r2SCAN+rVV10 run on Sb2Te(12-31) surface (P-3m1) finished: surface energy = 0.4 J/m²
r2SCAN, from the optical spectrum run on ZnSb3O8 (Immm) finished: plasma energy of the free electrons = 3.17 eV
Boltzmann transport with scattering in proportion to the density of states (r2SCAN's bands fitted to HSE06's, with spin-orbit coupling) run on Sr2GeI2 (C2/m), temperature: 600, bands: hse06, doping: 19 finished: Seebeck coefficient with 10¹⁹ electrons per cm³ at 600 K, with scattering in proportion to the density of states = -309 μV/K, Seebeck coefficient with 10¹⁹ holes per cm³ at 600 K, with scattering in proportion to the density of states = 307 μV/K
r²SCAN run on NiO2 (P2/m) finished: density = 5.58 g/cm³, cohesive energy = 4.28 eV/atom
r²SCAN run on Zn2GaGeI3(001) surface (Pmm2) (remark: may be polar) finished: surface energy = 0.3 J/m²
r2SCAN+U run on Cu4Co3AlO8 (R-3m) finished: shear modulus = 76 GPa, Young's modulus = 203 GPa
r²SCAN run on TlBiO2 (Pm) finished: calculated band gap = 1.7 eV
r²SCAN run on CrB4 (Pnnm), (101) surface, no spin finished: surface energy = 2.5 J/m²
GGA-PBEsol run on LaSiN2H(210) surface (Pca2_1) finished: surface energy = 1.3 J/m²
r²SCAN run on WAlC2 (P63/mmc) finished: energy of formation = 0.1 eV per atom
r²SCAN run on RuPt (P4/nmm) finished: energy of formation = 0.0 eV per atom
r2SCAN+rVV10 run on Ti2N2BrF (P4mm) finished: net moment = 0.0 μB per atom
AMSET without the carriers' screening of phonons (r2SCAN's bands fitted to HSE06's, with spin-orbit coupling) run on OsMo2Te4 (P-1), temperature: 600, bands: hse06, carriers: electrons, doping: 19 finished: mobility of electrons at 600 K by AMSET = 128 cm²/(V s), mobility of electrons at 600 K by AMSET along the second-best axis = 150 cm²/(V s), share of polar phonons in the pure crystal's scattering of electrons at 600 K = 83 %, rate at which polar phonons scatter electrons in the pure crystal at 600 K = 10.7 per ps, mobility with 10¹⁹ electrons per cm³ at 600 K by AMSET = 73 cm²/(V s), conductivity with 10¹⁹ electrons per cm³ at 600 K by AMSET = 120 S/cm
r²SCAN run on Ag2ZnTiTe4 (I-42m) finished: shear modulus = 11 GPa, Young's modulus = 29 GPa
r2SCAN+D4 run on GeSe (Pca21) finished: energy of formation = -0.2 eV per atom [measured: GeSe (Pnma): formation enthalpy = -50.3 kJ/mol (298.15 K, fluorine combustion calorimetry)]
HSE06, on the structure from r2SCAN, of the electrons alone, at long wavelengths run on FeGa2N3 (Cmc2_1) finished: refractive index = 2.509, birefringence = 0.102
r²SCAN run on ordered Y2In0.5Al0.5Si2(120) surface (P4/m) finished: surface energy = 1.1 J/m²
a learned potential, quasi-harmonic to first order, on a structure that the potential relaxed and DFT didn't run on NiCd (Fd-3m) finished: mean linear thermal expansion at 300 K by a learned potential = 15.5 10⁻⁶/K, mean linear thermal expansion from 300 to 1000 K by a learned potential = 16.0 10⁻⁶/K, mean Grüneisen parameter at 300 K by a learned potential = 1.88, thermal pressure coefficient at 300 K by a learned potential = 4.92 MPa/K, thermal expansion along a at 300 K by a learned potential = 15.5 10⁻⁶/K, thermal expansion along b at 300 K by a learned potential = 15.5 10⁻⁶/K
Boltzmann equation in PET-MAD, on a structure that the potential relaxed and DFT didn't run on BaCu2O2 (I4_1/amd), temperature: 300 finished: share of the lattice thermal conductivity that is tunnelling between modes at 300 K by the Boltzmann equation in a learned potential = 13.12 %, share of the heat-carrying phonons' scattering that is by four-phonon collisions at 300 K by the Boltzmann equation in a learned potential = 16.4 %, free path beyond which half of the heat is carried at 300 K by the Boltzmann equation in a learned potential = 8.4 nm, lattice thermal conductivity along a at 300 K by the Boltzmann equation in a learned potential = 2.74 W/(m K), lattice thermal conductivity along b at 300 K by the Boltzmann equation in a learned potential = 2.74 W/(m K), lattice thermal conductivity along c at 300 K by the Boltzmann equation in a learned potential = 1.79 W/(m K)
r²SCAN run on TaFe2Ru9Ga2Al4(001) surface (P-1) finished: surface energy = 2.6 J/m²
HSE run on Mn2AlHf2N5 (R3m) finished: calculated band gap = 2.4 eV
r2SCAN+U run on FeW2O6 (P-1) finished: calculated least direct gap = 1.03 eV
r²SCAN run on Ba16CuZn3Ga4N16 (P-1) finished: field gradient Vzz at Ga = -22.94 10²¹ V/m², asymmetry η of the gradient at Ga = 0.33, quadrupole resonance frequency of ⁶⁹Ga = 48.25 MHz, quadrupole coupling of ⁶⁹Ga = 94.85 MHz
GGA-PBEsol run on NdNi2Si2 (I4/mmm) finished: highest zone-centre line's slope with pressure = 3.66 cm⁻¹ per GPa, highest zone-centre line's Grüneisen parameter = 1.46, highest Raman-active line's slope with pressure = 3.66 cm⁻¹ per GPa, least Grüneisen parameter of a zone-centre line above 50 cm⁻¹ = 1.32, bulk modulus under hydrostatic pressure = 141 GPa, highest vibration at Γ, without the longitudinal shift = 355 cm⁻¹
r²SCAN run on TbMoN3 (I4_1), temperature: 300 finished: lattice thermal conductivity along c at 300 K by the Boltzmann equation in r2SCAN = 1.55 W/(m K)
r²SCAN run on CoNi2H4 (P4/mmm) finished: energy of formation = 0.1 eV per atom
r²SCAN run on ordered Sr0.25Ca0.75AlGe (P-6m2) finished: net moment = 0.0 μB per atom
strained cells' levels (r2SCAN, without spin-orbit coupling) run on TlInSe2 (R-3m) finished: electrons' deformation potential = 1.9 eV
r2SCAN+rVV10 run on Pb2MgS3 (P4/mmm) finished: volume = 24 Å³ per atom
Boltzmann equation in PET-MAD, on a structure that the potential relaxed and DFT didn't run on CuInS2 (P3m1), temperature: 300 finished: mean width of the phonons, as a share of their frequency, at 300 K by the Boltzmann equation in a learned potential = 22.65 %
r²SCAN run on FeBe3B2 (Imm2) finished: net moment = 0.0 μB per atom
r2SCAN+rVV10, from the optical spectrum run on In3Se4 (R-3m) finished: plasma energy of the free electrons = 3.38 eV